Simulation summary

Within r2SCAN, Y2PtSe [Cmcm] is found to have a mean Bader effective charge QB of Y of 1.76 e, a mean Bader effective charge QB of Pt of -1.99 e and a mean Bader effective charge QB of Se of -1.54 e. Within r2SCAN, the hafnium manganese boride HfMn3B2 [P6/mmm] is found to have an absolute local spin moment on Hf including SOC of 0.30 Bohr magnetons, an absolute local spin moment on Mn including SOC of 2.01 Bohr magnetons, an absolute local spin moment on B including SOC of 0.16 Bohr magnetons and a total ms (with SOC) of 5.63 μB per formula unit. Within r2SCAN+rVV10, the strontium silver telluride Sr2AgTe3 [Cmcm] is found to have a principal component of the electric field gradient at the silver site of 1.99 ×10²¹ V/m² and a ηQ(Ag) of 0.52. the Zr-Zn compound Zr3Zn [Pmma] was studied in r2SCAN, where its 4d orbital population per Zr atom (occupied states) equals 3.3, its occupied Zr 4d band center relative to the Fermi level equals -1.39 eV, its 3d orbital population per Zn atom (occupied states) equals 9.9 and its occupied Zn 3d band center relative to the Fermi level equals -7.09 eV. the Y-Sc-Ru compound YSc2Ru [Immm] was studied in r2SCAN, where its mean imaginary dielectric constant ε₂ due to interband transitions at wavelengths of 800 to 2500 nm equals 28. LiLuTeS [P3m1] was studied in r2SCAN+rVV10, where its dNN(Li–S) equals 2.37 Å, its dNN(Lu–S) equals 2.67 Å and its dNN(Li–Te) equals 2.74 Å. Within r2SCAN, the La-Au-Ga compound LaAuGa5 [P4/mmm] is found to have a DOS at EF with SOC of 0.38 per eV per atom. Within r2SCAN with spin–orbit coupling, the potassium magnesium palladium oxide K2MgPd2O6 [C2/m] is found to have a spin-splitting energy ΔE (VB) of 0.00 meV, a valence-band spin-splitting constant of 0.00 eV Å, a CB spin splitting of 0.00 meV and a spin-splitting coefficient α for conduction electrons of 0.00 eV Å. Within r2SCAN, Cr3Ni2Rh3 [Immm] is found to have a plasma frequency of 3.69 eV, a r.m.s. Fermi speed of 2.76 ×10⁵ m/s, an interconnect figure of merit ρλ of 11.1 ×10⁻¹⁶ Ω m², a smallest intraband plasma frequency of 2.04 eV, an ωp,max of 4.41 eV and a figure of merit ρλ along the optimal transport axis of 8.00 ×10⁻¹⁶ Ω m². LaCu9Zn2 [I41/amd] was studied in r2SCAN, where its wavelength of the dip in R(λ) equals 480 nm and its R at the reflectance dip equals 53 %. Within r2SCAN, Y2ZrPd3Al3 [Amm2] is found to have an average Bader volume of Y of 15.2 Å³, an average Bader volume of Zr of 15.2 Å³, an average Bader volume of Pd of 28.3 Å³ and an average Bader volume of Al of 14.0 Å³. ordered Hf1.5Ti0.5InC [P3m1] was studied in r2SCAN, where its bulk modulus K equals 137 GPa. the potassium lanthanum plutonium sulfide K3LaPu2S6 [C2/m] was studied in r2SCAN+rVV10 shifted to the HSE06 gap, where its principal refractive index at 589 nm (axis nearly normal to the ab plane) equals 2.06, its n(589 nm) at 5° from the a axis equals 2.29 and its refractive index at 589 nm for light polarized along b equals 2.32. Within r2SCAN shifted to the HSE06 gap, the lithium ytterbium tungsten oxide LiYbW2O8 [P2/c] is found to have a static refractive index n(0) of 1.94, an optical dielectric constant of 3.75, a n(589 nm) of 1.96, a birefringence Δn at long wavelengths of 0.084, a Δn(589 nm) of 0.089 and an Abbe number Vd of 55. Within GW (G0W0 from r2SCAN), the lithium erbium tungsten oxide LiErW2O8 [P2/c] (remark: 4f levels left out) is found to have a calculated band-gap energy of 5.66 eV. ScTaCo2Sb2 [Pmn21] was studied in r2SCAN, where its me* (DOS) equals 3.0 m₀, its NC (300 K) equals 1.3e+20 per cm³, its energy separation between the two lowest conduction bands equals 0.00 eV, its hole effective mass equals 1.1 m₀, its mdh* equals 2.1 m₀ and its NV (300 K) equals 7.8e+19 per cm³.